Formula	Space group	Case	Functional	Remark	Result
bare Si(100), with buckled dimers (p(2×2))	-	reaction H2O → OH* + H* (dissociative adsorption), 1.18 nm² cell	r2SCAN+rVV10	-	change in outward dipole moment per cell from the initial surface to the transition state 0.32 e Å; Hirshfeld charge at the TS geometry of the O atom taking part in the reaction -0.18 e; Hirshfeld charge at the TS geometry of the H atom taking part in the reaction 0.05 e
substitution of Si by S at the coincidence interface formed by the Si-terminated (111) surface of NiSi₂ and the Ta-terminated (0001) surface of WC-type TaN	-	preferred site, area per solute 0.88 nm², surface cell ratio 7:12, relative rotation 10.9°, residual TaN strain -1% / -1%	r²SCAN	an idealized interface, with no sites tried inside the TaN	shortest S-Ni distance from the solute 2.22 angstrom; shortest S-Ta distance from the solute 2.33 angstrom; shortest S-Si distance from the solute 2.57 angstrom; Bader partial charge of the S impurity atom -1.07 e; S solute Voronoi volume 14.4 Å³
cluster of 3 Fe atoms on the bare RuAl(110) surface	-	minimum-energy configuration found, non-reacted with the surface	RPBE	the same calculation in r2SCAN+rVV10 missed its lab check	energy per atom to break the cluster up completely into isolated adatoms on the surface 0.07 eV; single-atom removal energy, referenced to an isolated adatom on the surface 0.13 eV; energy per metal atom referenced to the bulk phase of the metal 0.63 eV; E_bind per atom, free-atom reference (positive = stable) 3.64 eV
β-Si3N4(0001) with 6.0 NH2 and 6.0 NH per nm²	-	reaction N-Si(SiCl3)Cl2* + NH2 → N-Si(SiCl3)Cl(NH2)* + Cl (ligand's substitution by a radical; following N-H* + Si2Cl6 → N-Si(SiCl3)Cl2* + HCl; the grafted Si is bonded to one NH of the surface; SiCl3 = trichlorosilyl), 1.50 nm² cell	r2SCAN+rVV10	not checked against measurements	energy of the separated products relative to the separated reactants 0.09 eV
bare W(110) surface	-	C atom (in C6H5S; bonded to H and 2 C, and to W of the surface; C-C 1.44 to 1.47 Å, C-surface W 2.20 Å; one of 2 alike) of reacted PhSH (split into C6H5S (on W) and H (on W)), coverage = 0.88/nm2	RPBE ΔSCF on r2SCAN+rVV10 geometries	not checked against measurements; other products may be lower	core-level C 1s binding-energy shift (relative to C bonded to H and 2 C in gaseous PhSH, C-C 1.39 Å, the higher in binding energy of 2 such, after adding the adsorbate-free surface's work function) -1.60 eV
wurtzite Al₀.₆₇Sc₀.₃₃N(0001) thin-film capacitor with its top and bottom Mo(110) electrodes shorted together	-	8 cation planes thick, ordered alloy with zigzag chains of the rarer cation, at -1% biaxial strain, bcc Mo strained to fit the film, abrupt single-domain model	r2SCAN+rVV10	not checked against measurements; the electrode is strained by up to 5.3%	internal electric field along the film normal (positive along the polarization) -0.6 MV/cm
amorphous indium gallium zinc oxide with an atomic ratio of In:Ga:Zn = 1:3:6	-	O atom (bonded to 1 In and 3 Zn; 3.39 Å from the defect) at an O vacancy holding one H (charge -1; as H on metal; the missing O was bonded to 1 Ga and 3 Zn; nearest metals Zn at 1.5 Å, Ga at 1.7 Å, Zn at 2.0 Å, Zn at 2.3 Å and Ga at 3.4 Å)	r²SCAN	not checked against measurements; a learned potential made the glass; metals trap two of the electrons, and in HSE06 such forms are almost never as stable as charge +1; without the cell's charged background, about 0.2 eV higher per unit of positive charge; with the core hole its sign may differ	O 1s binding energy shift in the initial-state approximation, relative to the O mean in the pristine film -0.15 eV; initial-state ΔBE(O 1s) vs. the same atom without the defect -0.13 eV
CuAl₂ (copper dialuminide)	I4/mcm, no. 140	(101) face, C16-type, slab thickness 18.7 Å, 1×1 surface cell, atoms relaxed, interplanar spacing at the cut 1.20 Å, Al termination on both faces, Al site at depth 0.66 Å from the outermost atom	r²SCAN	-	outward relaxation relative to the bulk-terminated position -0.13 angstrom; magnitude of the lateral shift from the unrelaxed bulk position 0.10 angstrom; net Bader charge 0.79 e; minimum Al-Cu distance 2.493 angstrom
electrode reaction [WOF₃(OH)(H₂O)]⁻ + H⁺ + e⁻ ⇄ [WF₃(OH)₂(H₂O)]⁻ (aqueous)	-	-	ωB97M-V/SMD//B3LYP-D4 with 12 explicit outer waters	the method's mean absolute error on like measurements is 0.19 V; a species may have a lower form	E°_red (vs. SHE) -0.78 V
one additional H atom incorporated in an amorphous Ru₇₂B₂₈ matrix	-	averaged over structural models, excluding tunneling	r2SCAN + harmonic transition-state theory	this method missed its lab check on diffusion barriers; for H in metallic glasses such barriers are mostly above the measured ones; a learned potential made the glass; may be off by several orders of magnitude	diffusion coefficient at 25 °C as log₁₀(D/(m²/s)) -19.3; diffusion coefficient at 100 °C as log₁₀(D/(m²/s)) -16.7; diffusion coefficient at 400 °C as log₁₀(D/(m²/s)) -12.3
(101) face of alpha-cristobalite SiO₂ carrying 4.9 hydroxyls per square nanometre as single silanols	-	Si atom (in C6H18BiClSbSi2; bonded to 3 C and Sb; one of 2 alike) of the adsorbed product of the step O-BiCl2* + Sb(SiMe3)3 → O-BiCl(Sb(SiMe3)2)* + SiMe3Cl (earlier: BiCl3 binds at O-H and loses Cl as HCl), coverage = 0.61/nm2	r2SCAN ΔSCF on r2SCAN+rVV10 geometries	its lab check passed, but had no case like this; the product may have lower forms; less sure, as electrons probably drifted into a level that the hole pulls down	Si 2p3/2 BE (vs. E_vac of the adsorbate-free surface, one-point calibration to experiment) 105.38 eV; ΔEB(Si 2p3/2) relative to the substrate line -3.27 eV; Si 2p3/2 core-level shift from the substrate line (final-state part only) -1.16 eV
a bilayer of GaSe-type In2SSe (S-In-In-Se from the bottom) in AbbA BaaB stacking	-	sites lettered from the bottom, anions in capitals	HSE06-D3(BJ) on r2SCAN+rVV10 geometries	not checked against measurements	dipole potential step (upper vacuum relative to lower vacuum) 328.8 mV
C diffusion along the Σ17 (410)[001] symmetric tilt grain boundary in fcc Cu	-	-	GGA-PBEsol	the same calculation in r2SCAN missed its lab check	Q ∥ [001] (incl. any defect formation) 0.71 eV; Q ∥ [14̄0] (incl. any defect formation) 1.49 eV; minimum activation energy over directions, referenced to bulk diffusion -0.48 eV; activation energy in the easiest direction minus the bulk value, plus the segregation energy -1.46 eV
cubic Y2O3	Ia-3	Ca on Y's site next to F on O's site, charge +1, spin 1/2, on the Y site with 6 O at a mean 2.28 Å, about C1 symmetry, nucleus: Y with 6 O at 2.16 to 2.55 Å, 2.55 Å from the atom with the most spin	r2SCAN on HSE06 geometries	-	net spin within the atom's Voronoi cell -0.004 electrons
InP(100)-(2×2), ending in P dimers with one H each	-	recoil ejection of H from the surface, outermost H atom with 1 H-P bond to the surface, recoil along the outward surface normal, 1.39 nm² cell, 0 K	r2SCAN molecular dynamics	not checked against measurements; from the kinematics of one elastic head-on hit from behind, so not a sputtering threshold	E_min for He ions to deliver the threshold recoil 5.35 eV; E_min for Ne ions to deliver the threshold recoil 19.0 eV; E_min for Ar ions to deliver the threshold recoil 35.8 eV; E_min for Kr ions to deliver the threshold recoil 73.2 eV; E_min for Xe ions to deliver the threshold recoil 114 eV; electron energy at which the maximum energy transfer T_max equals the threshold recoil energy 1.58 keV
first intermediate in the aqueous cleavage of the Si-O bond of Si(CH3)2(OH)-OSiH3 (a cluster model of a low-k organosilicate) by HF with HCl	-	3 further explicit waters, etchant at 1 mol/L, its parts already together, associative path; at this point: adduct	ωB97M-V/SMD//B3LYP-D4	-	Wiberg bond index (WBI) for the Si-O bond to the departing group 0.64; IAO-derived charge of the silicon center 1.71 e; IAO charge on the leaving O -0.96 e; WBI(Si–F, new bond) 0.51
orthorhombic yttrium fluoride	Pnma, no. 62	point defect Ca_Y	r2SCAN with HSE06 band edges + a polaron self-interaction correction	the host's gap may be too narrow; this method missed its lab check	E(0/-) - E_VBM 2.19 eV; E_CBM - E(0/-) 8.07 eV
unsupported w-ZnO(0001) film (P6_3mc, 10 cation layers)	-	2×2 cell (36 Å²), adsorbed ion pairs at 2 per cell, F⁻ on the positive face, H⁺ on the negative face	one-shot HSE06 on r2SCAN+rVV10 orbitals and geometries	not checked against measurements; sensitive to the arrangement of H; the k-mesh can miss a band edge	electron affinity from the bulk CBM at the positive polar surface 5.62 eV; E_vac − E_CBM(bulk) at the negative polar face 3.14 eV
Ge(111):H (1 H per top Ge)	-	etch step (*Ge)SiH2Cl + HF(g) + H2O(g) → *GeH + H2O(g) + SiH2ClF(g) (HF breaking the last Si-Ge back bond, with H2O as the proton's relay), A_cell = 1.25 nm²	transition-state theory on RPBE//r2SCAN+rVV10	r2SCAN+rVV10 missed its lab check on barriers	log10 of the forward rate constant (s⁻¹) at 25 °C, starting from the adsorbed reactant -6.8
zinc blende GaN co-doped with 8.33% Mg and 4.17% Ta on the cation sites	-	zero external stress, random alloy modelled by one Ga₄₂Mg₄Ta₂N₄₈ SQS	r2SCAN+rVV10	-	effective coordination number of nitrogen 3.9; average length of bonds to N 1.953 angstrom
(101̄0) face of GaN whose topmost Ga atoms each carry one NH₂ and whose topmost N atoms each carry one H	-	band of the rock of NH2 bonded to Ga (4 modes per cell) at the reacting site before the step N-H* + HfCl4 → N-HfCl3* + HCl, 1.0 nm² per periodic cell	r2SCAN+rVV10	-	lowest harmonic frequency in the band 846 cm⁻¹; harmonic wavenumber of the highest mode in the band 857 cm⁻¹
monoclinic gallium oxide	-	Li_Ga-V_O pair, CN(Ga site) = 6 O at 2.00 Å on average, CN(O site) = 3 Ga at 1.87 Å on average, total moment 1 μ_B in the -1 charge state and 0 μ_B in the -2 charge state, using the metastable structure of the -1 charge state	DD-r2SCAN + one-dimensional multiphonon theory with HSE06 coupling	one charge is never the lowest (negative U); such values missed their lab check badly, and real capture can be far faster	direct NMP electron capture cross section, 300 K, charge state -1 7e-16 cm²
nitrogen vacancy (V_N) in the vicinity of the Al₂O₃/Al₀.₂₅Ga₀.₇₅N(0001) interface	-	0.9 Å into the Al0.25Ga0.75N from interface 2, the N face, (000-1), of Al0.25Ga0.75N against Al2O3, at a site bonded to 1 Al + 3 Ga, Fermi level at the VBM of Al0.25Ga0.75N, against N2 molecules	HISS	one site in one model; the defect moves or rebonds away from this site; includes a wider rearrangement of the stack; not converged with the cell's size; not checked against measurements	ΔEf, charge state +3 -3.70 eV
substitutional Cr on the Mo site with an adjacent H adatom in freestanding single-layer 2H-MoTe₂	-	-	r2SCAN+rVV10	the same atoms are lower as another defect; such values missed their lab check	E(+/0) - E_VBM 0.12 eV; E_CBM - E(+/0) 1.05 eV; ε(+1/0) − E_vac -4.95 eV; E(0/-) - E_VBM 0.92 eV; E_CBM - E(0/-) 0.25 eV; ε(0/-1) − E_vac -4.15 eV
ordered Hf₀.₅Zr₀.₅O₂	Pc, no. 7	point defect Ag_Hf, net spin moment: 2 μB for charge +1, 1 μB for charge 0, metastable defect configuration for charge 0	HSE	the same atoms are lower as another defect; the host itself traps this carrier about as well	E(+/0) - E_VBM 0.60 eV; E_CBM - E(+/0) 5.02 eV
a-In-Zn-O (cation ratio In:Zn = 2:1)	-	O atom (of those within 4 Å) whose 1s level changes most at interstitial H (charge -1)	r²SCAN	such values missed their lab check; a learned potential made the glass; some sites may ionize in a larger cell; some sites aren't minima in HSE06; some sites include a lasting rearrangement of the glass; most sites probably have a lower form	mean magnitude of the ¹⁷O quadrupolar coupling constant C_Q over 33 sites 3.41 MHz; smallest magnitude of C_Q = e²qQ/h for ¹⁷O among 33 sites 1.13 MHz; ¹⁷O NMR quadrupolar coupling magnitude abs(C_Q), highest of 33 sites 5.62 MHz; 1σ width of the distribution of oxygen-17 quadrupolar coupling (C_Q) magnitudes over 33 sites 1.21 MHz; ¹⁷O NMR quadrupolar coupling magnitude abs(C_Q), averaged over the 4 sites with 2 O–In and 1 O–Zn bonds each 4.69 MHz; ¹⁷O NMR quadrupolar coupling magnitude abs(C_Q), averaged over the 4 sites with 2 O–In and 2 O–Zn bonds each 3.31 MHz
amorphous In-Ga-Zn oxide (In:Ga:Zn = 2:1:3)	-	O atom (bonded to 1 In, 1 Ga and 1 Zn; to 2 In, 1 Ga and 1 Zn without the defect; 2.39 Å from the defect) at an O vacancy holding two H (charge 0; as two H on metals; the missing O was bonded to 4 In; nearest metals In at 2.2 Å, In at 2.3 Å, In at 2.4 Å, In at 2.8 Å and Zn at 3.0 Å)	LAK on r2SCAN geometries	such values missed their lab check; a learned potential made the glass	¹⁷O C_Q 4.83 MHz
Al[CH₃CH(CH₂)CH₃]2 adsorbed on NiAl(100) terminated by a layer of Al atoms	-	-	optB88-vdW//rev-vdW-DF2	the same calculation in rev-vdW-DF2 missed its lab check; some starts fell apart, so it may be short-lived	formation energy w.r.t. Al(s) + CH₄(g) + H₂(g) 3.33 eV
the reaction CHNH2* → CNH2* + H* on Pt(111)	-	-	harmonic transition-state theory on r2SCAN+rVV10//rev-vdW-DF2	the same calculation in rev-vdW-DF2 missed its lab check on barriers	log10 of the forward rate constant in s⁻¹ at 200 °C 7.5; log10 of the forward rate constant in s⁻¹ at 300 °C 8.7; log10 of the forward rate constant in s⁻¹ at 400 °C 9.6; base-10 logarithm of the per-site reverse rate constant in s⁻¹ at 300 °C and unit coverages 1.8
reaction Zr(N(CH3)2)3(Cp)* → Zr(CH3NCH2)(N(CH3)2)2(Cp)* + H* on Al-terminated D023-ZrAl3(110)	-	-	optB88-vdW//rev-vdW-DF2	the same calculation in rev-vdW-DF2 missed its lab check	intrinsic activation energy of the surface step, from the adsorbed reactant 0.73 eV; saddle-point energy with respect to the gaseous reactant -1.01 eV
A-lanthanum oxide	-	point defect Hᵢ, charge -1, D3d symmetry, local vibrational mode: the 3rd highest of 3, mostly of atoms other than the defect's H	r²SCAN	may lie within the host's longitudinal optical band	kinetic energy distribution (KED) fraction for the most strongly contributing of 6 O atoms located 2.56 Å from the defect H 0.13; proportion of the vibrational mode's kinetic energy carried by an O neighbour 2.56 Å away from the H of the defect (2nd greatest share of 6 such neighbours) 0.13; mode kinetic energy fraction on O at 2.56 Å from the defect H atom (3rd highest value among 6 such neighbors) 0.13; mode kinetic energy fraction on the 4th largest contributor of the 6 O neighbours 2.56 Å from the defect's H 0.13; mode kinetic energy fraction on the 5th largest contributor of the 6 O neighbours 2.56 Å from the defect's H 0.09; mode kinetic energy fraction on the 6th largest contributor of the 6 O neighbours 2.56 Å from the defect's H 0.09
palladium replacing one host atom in the outermost plane of the molybdenum (100) surface	-	-	rev-vdW-DF2	this method missed its lab check on pure metals	formation energy of substitutional Pd on the Mo site (referenced to the elemental solids) -1.28 eV; segregation energy relative to the equivalent site 4.6 Å below the surface (negative if this site is favored) -2.06 eV